First-principles data

- In2B2PAsSb2 (space group Amm2): MS1 volume 22.3 Å³/atom
- RhFeNb6 (space group Pm-3): DFT (r2SCAN) lattice constant a 5.100 Å, density 8.965 g/cm³, mean distance to the nearest neighbour 2.605 Å